Calculated properties

Formula	Symmetry	Functional	Remark	Result
HfZnAl	Imma	PBEsol	-	bulk modulus 126 GPa
HfMoZn4	F-43m	r²SCAN	-	magnetic moment 0.00 μB per atom
CuAl2-type Mn$_{2}$B(332) surface	-	r²SCAN	-	surface energy 2.61 J/m²
Ca2In5Bi	P4/mmm	r²SCAN	-	magnetic moment 0.00 μB per atom
CuMg$_{2}$InS$_{4}$	Pmn2$_{1}$	r²SCAN	-	bulk modulus 65 GPa
NiAs$_{2}$O$_{4}$	P4$_{2}$/mbc	Boltzmann equation in r2SCAN+U	without scattering by spins	ratio of the best direction's lattice thermal conductivity to the worst's at 300 K by the Boltzmann equation in r2SCAN+U 1.83; lattice thermal conductivity in its worst direction at 300 K by the Boltzmann equation in r2SCAN+U 5.37 W/(m K); mean lattice thermal conductivity at 300 K by the Boltzmann equation in r2SCAN+U 6.86 W/(m K); mean lattice thermal conductivity in r2SCAN+U at 300 K in grains of 20 nm 2.77 W/(m K)
orthorhombic La$_{2}$Ti$_{2}$O$_{7}$	Cmc2$_{1}$	r2SCAN+rVV10	-	bulk modulus 150 GPa
Rb$_{3}$In$_{2}$As$_{2}$(011) surface	Immm	r2SCAN+rVV10	-	surface energy 0.41 J/m²